Calculated properties

According to r²SCAN, rock-salt ScN (space group Fm-3m) has a mass density of 4.30 g cm⁻³, a formation energy with respect to competing phases of -280 meV per atom and an energy of cohesion of 6.59 eV atom⁻¹. In the lab, it shows a density of 4.21 g/cm³ (cubic, theoretical density) and a cohesive energy of 6.7 eV per atom (rock-salt).

According to r²SCAN, orthorhombic UAuTe (space group Pnma) has a mass density of 11.34 g cm⁻³, a formation energy with respect to competing phases of 57 meV per atom, an energy of cohesion of 4.50 eV atom⁻¹ and a total density of states (TDOS) at E$_{F}$ of 0.15 per eV per atom.

According to PBE+U, Cr2VF6 (space group C2) has a mass density of 3.70 g cm⁻³.

At the r2SCAN+rVV10 level, tetragonal Ti$_{7}$Pb$_{6}$CaO$_{21}$ (space group P4mm) shows a mass density of 7.45 g cm⁻³, a formation energy with respect to competing phases of 11 meV per atom and an energy of cohesion of 6.01 eV atom⁻¹.